At the HSE06 on r²SCAN geometries level, an O atom (bonded to 1 In, 1 Ga and 1 Zn at 1.81 to 2.08 Å) in amorphous InGaZnO4 with a low mass density of 5.24 g cm⁻³ (pristine, quenched model 4) (remark: such values missed their lab check; a learned potential made the glass) shows a ¹⁷O NMR quadrupolar coupling parameter C_Q of 6.47 MHz.